Calculated properties

The (10-10) facet of D019 Ir3W (top layer 2 Ir, then WIr) was studied in r2SCAN, where its surface energy equals 3.07 J/m².

Within r2SCAN+rVV10 with HSE06 band edges, Cr on Sb's site in BiSb3Se6 (space group P21/m) (site 2e at 0.35 0.25 0.93) (remark: further charges may be stable) is found to have a number of singly occupied orbitals in the 0 charge state of 3.

Within r2SCAN, the (100) facet of AuNi4Tm (space group F-43m) (top layer a half-occupied layer of Au, then 2 Ni) is found to have a surface energy of 2.03 J/m².

Within HSE06, Na_Sr in SrO2H2 (space group Pnma) (remark: further charges may be stable) is found to have a trap level E_t − E_v (0/-1) of 0.79 eV and a trap depth E_c − E_t (0/-1) of 5.13 eV.